Simulation summary

| compound | case | theory | remark | ¹⁷O quadrupole coupling constant (C_Q) [MHz] |
|---|---|---|---|---|
| amorphous InGaZnO4 (cooled at 3 K/ps) | O atom (bonded to 3 In at 2.07 to 2.18 Å), defect-free, quenched sample 2 | LAK on r2SCAN geometries | such values missed their lab check; a learned potential made the glass | 4.76 |